At the r2SCAN+DMFT at 600 K with a fixed double counting, paramagnetic level, Fe4Pt (I4/m, #87) shows a paramagnet's gap by DMFT of 0.0 eV, a largest instantaneous local moment along one axis by DMFT of 2.53 μB and a paramagnet's largest lasting local moment along one axis by DMFT of 2.14 μB.
According to PBEsol+DMFT at 600 K with a fixed double counting, paramagnetic, TiPtAl (P63/mmc, #194) has a paramagnet's gap by DMFT of 0.0 eV, a mass enhancement by DMFT of 1.25, an electronic heat capacity coefficient γ by DMFT, per formula unit of 6.5 mJ/(mol K²), an instantaneous local moment by DMFT of 1.628 μB and a lasting local moment by DMFT of 0.27 μB.
At the PBEsol+DMFT at 600 K with a fixed double counting, paramagnetic level, ZrTi2Ni9 (R-3m, #166) shows a paramagnet's gap by DMFT of 0.0 eV, a mass enhancement by DMFT of 1.29, an electronic heat capacity coefficient γ by DMFT, per formula unit of 11.4 mJ/(mol K²), a largest instantaneous local moment along one axis by DMFT of 1.61 μB and a paramagnet's largest lasting local moment along one axis by DMFT of 0.00 μB.
According to PBEsol+DMFT at 600 K with U = 6.8 eV and J = 0.95 eV, paramagnetic, LiMn4N4 (I4/m, #87) (u: 6.8, j: 0.95, double counting: following, bands: pbesol, kelvin: 600) has a paramagnet's gap by DMFT of 0.0 eV, a paramagnet's largest lasting local moment along one axis by DMFT of 3.61 μB and a largest instantaneous local moment along one axis by DMFT of 3.83 μB.
According to r2SCAN+DMFT at 600 K with a fixed double counting, paramagnetic, L10-ordered MnGa has a paramagnet's gap by DMFT of 0.0 eV, a largest instantaneous local moment along one axis by DMFT of 3.19 μB and a lasting local moment by DMFT of 2.85 μB.
According to r2SCAN+DMFT at 600 K with a fixed double counting, paramagnetic, Pr2Mn3CoGe4 (P-4m2, #115) (double counting: fixed, kelvin: 600) (remark: 4f levels left out; 4f moments left out) has a paramagnet's gap by DMFT of 0.0 eV, a paramagnet's largest lasting local moment along one axis by DMFT of 3.23 μB and a largest instantaneous local moment along one axis by DMFT of 3.47 μB.
According to r2SCAN+DMFT at 600 K with a fixed double counting, paramagnetic, MnFe7 (Fm-3m, #225) has a paramagnet's gap by DMFT of 0.0 eV, a largest instantaneous local moment along one axis by DMFT of 2.91 μB and a lasting local moment by DMFT of 2.22 μB.
According to PBEsol+DMFT at 600 K with a fixed double counting, paramagnetic, CoGaGe (Pnma) has a paramagnet's gap by DMFT of 0.0 eV, a mass enhancement by DMFT of 1.26, an electronic heat capacity coefficient γ by DMFT, per formula unit of 6.5 mJ/(mol K²), a largest instantaneous local moment along one axis by DMFT of 1.36 μB and a paramagnet's largest lasting local moment along one axis by DMFT of 0.13 μB.
According to r2SCAN+DMFT at 600 K, paramagnetic, NaRh2O4 (Fd-3m, #227) (double counting: following, bands: r2scan, kelvin: 600) has a paramagnet's gap by DMFT of 0.0 eV, a mass enhancement by DMFT of 1.24, an electronic heat capacity coefficient γ by DMFT, per formula unit of 28.5 mJ/(mol K²), a paramagnet's largest lasting local moment along one axis by DMFT of 0.23 μB and a largest instantaneous local moment along one axis by DMFT of 1.19 μB.
According to r2SCAN+DMFT at 600 K with a fixed double counting, paramagnetic, hexagonal Laves phase FeBe2 has a paramagnet's gap by DMFT of 0.0 eV, a largest instantaneous local moment along one axis by DMFT of 1.88 μB and a lasting local moment by DMFT of 0.89 μB. In experiments on it, the band gap is 0 eV (a metal, no gap).
According to r2SCAN+DMFT at 600 K with a fixed double counting, paramagnetic, V2Te3 (R-3c, #167) has a paramagnet's gap by DMFT of 0.0 eV, a largest instantaneous local moment along one axis by DMFT of 2.57 μB and a paramagnet's largest lasting local moment along one axis by DMFT of 2.07 μB.
At the r2SCAN+DMFT at 600 K with a fixed double counting, paramagnetic level, Mn3Fe (Pmmm, #47) (double counting: fixed, kelvin: 600) shows a paramagnet's gap by DMFT of 0.0 eV, a paramagnet's largest lasting local moment along one axis by DMFT of 2.59 μB and a largest instantaneous local moment along one axis by DMFT of 3.09 μB.